First-principles data

Task: estimate the r2SCAN+rVV10 result for a single gallium impurity atom in orthorhombic copper germanium telluride (Cu₂GeTe₃) in Imm2 (remark: it replaces Ge; with a chemical potential of -0.14 eV for the replaced atom).
Answer: dissolution energy from the elemental solute -1.14 eV

Task: estimate the DFT (r2SCAN) result for a single phosphorus impurity atom in orthorhombic Ir₂Si in Pnma (remark: it replaces Si; with a chemical potential of -1.7 eV for the replaced atom).
Answer: dissolution energy from the elemental solute -0.69 eV

Q: What does r2SCAN+rVV10 give for a single silicon impurity atom in stannite-type Cu₂GeTe₄Zn (remark: it replaces Ge; with a chemical potential of -0.14 eV for the replaced atom)?
A: The dissolution energy from the elemental solute is -0.15 eV.

Task: estimate the DFT (r2SCAN) result for dilute B substituting for Se (BSe) in monoclinic Se₄Ti₃ in C2/m (remark: with a chemical potential of -1.81 eV for the replaced atom).
Answer: dissolution energy from the elemental solute 1.07 eV

Q: What does DFT (r2SCAN) give for a single phosphorus impurity atom in monoclinic Ir₂La₅ in C2/c (remark: it replaces Ir; with a chemical potential of -2.08 eV for the replaced atom)?
A: The dissolution energy from the elemental solute is -3.17 eV.

Task: estimate the DFT (r2SCAN) result for a single iron impurity atom in rhombohedral Ni₃Rh₃S₈ in R-3m (remark: it replaces Ni; with a chemical potential of -0.58 eV for the replaced atom).
Answer: dissolution energy from the elemental solute -0.70 eV

Q: What does DFT (r2SCAN) give for a dilute P solute in Ni4GeSi3 in P21/m (remark: it replaces Ge; with a chemical potential of 0.0 eV for the replaced atom)?
A: The dissolution energy from the elemental solute is -0.36 eV.

Q: What does DFT (r2SCAN) give for a single copper impurity atom in rhombohedral B₉NSc in R-3m (remark: it replaces Sc; with a chemical potential of -3.3 eV for the replaced atom)?
A: The dissolution energy from the elemental solute is 0.06 eV.